First-principles data

| Formula | Space group | System | Method | Remark | Calculated band gap [eV] | expt. |
|---|---|---|---|---|---|---|
| monoclinic scandium indium selenide (Sc2InSe4) | C2/m | - | DFT-r2SCAN | - | 1.57 | - |
| monoclinic SnH3CPO3 | P21/c | - | DFT-HSE06 | - | 4.90 | - |
| monoclinic Sn5Se2I6 | C2/m | - | G0W0 with spin-orbit coupling | - | 1.98 | - |
| tetragonal WO3 | P4/nmm | - | G0W0 with spin-orbit coupling | - | 1.68 | WO3 (P21/c): band gap = 2.8 eV (approximate) |
| rhombohedral thallium silver oxide (TlAgO2) | R-3m | - | r2SCAN+rVV10 | - | 0.00 | - |
| cubic bismuth indium selenide (Bi3In5Se12) | Ia-3d | - | HSEsol | - | 1.90 | - |
| orthorhombic Cu2SiO3 | P212121 | - | DFT-r2SCAN | - | 0.52 | - |
| Ba4Pt | P2/m | - | DFT-r2SCAN | - | 0.00 | - |
| orthorhombic cesium zinc sulfide (Cs2Zn3S4) | Ibam | - | DFT-HSE06 | - | 4.09 | - |
| Zn2Al2O5 | R3m | start: HSE06 | GW (G0W0 from HSE06) | - | 5.22 | - |
| trigonal BiSbTe | P3m1 | - | DFT-HSE06 | - | 0.00 | - |
| Zr2ON2 | C2/m | - | DD-r2SCANH with spin-orbit coupling | - | 3.05 | - |
| hexagonal Ti6GaSn intermetallic | P-6m2 | - | DFT-PBEsol | - | 0.00 | - |
| Pr17Dy6YO36 | P1 | - | DFT-HSE06 | 4f levels left out | 5.39 | - |
| triclinic LiCdBO3 | P-1 | - | HSE06+D3 | - | 4.37 | - |
| Ga4GeSb2Te | I-42m | - | DFT-HSE06 | - | 0.91 | - |
| orthorhombic silver magnesium indium sulfide (AgMg2InS4) | Pmn21 | - | DFT-r2SCAN | - | 2.26 | - |
| MgIn2Se4 | R-3m | - | DFT-HSE06 | - | 1.29 | - |
| Sc6N5H | C2/m | - | DFT-r2SCAN | - | 0.00 | - |
| α-BiTaO4 | - | start: r²SCAN | GW (G0W0 from r2SCAN) | - | 4.76 | BiTaO4 (phase not stated): band gap = 2.7 eV |
| 4H-SiC | - | - | DFT-HSE06 | - | 3.14 | band gap = 3.23 eV (4H, 300 K) |
| Ag2HgSiO4 | Pmn21 | - | DFT-HSE06 | - | 1.32 | - |
| cubic BaSrHfSnO6 | F-43m | - | DD-RSH-CAM with spin-orbit coupling | - | 7.09 | - |
| monoclinic Pb2CdO2I2 | C2/m | - | DFT-HSE06 | - | 3.03 | - |
| hexagonal SiP2O7 | P63/m | - | DFT-r2SCAN | - | 6.98 | - |
| monoclinic ScGa11Si36C36N12 | Cm | - | DFT-HSE06 | - | 3.53 | - |
| triclinic Fe7Al12 intermetallic | P-1 | - | DFT-PBEsol | - | 0.00 | - |
| Hf5N4 | R-3m | - | DFT-r2SCAN | - | 0.00 | - |
| Ca3MoO6 | P21/c | - | DFT-HSE06 | - | 3.80 | - |
| Ba8Pt8Te8SeO47 | P1 | - | r2SCANh | - | 3.10 | - |
| zeta-Nb2O5 | - | - | DD-r2SCANH with spin-orbit coupling | - | 4.51 | Nb2O5 (amorphous): band gap = 3.4 eV |
| LiMo3O8 | C2/m | - | DFT-r2SCAN | - | 0.98 | - |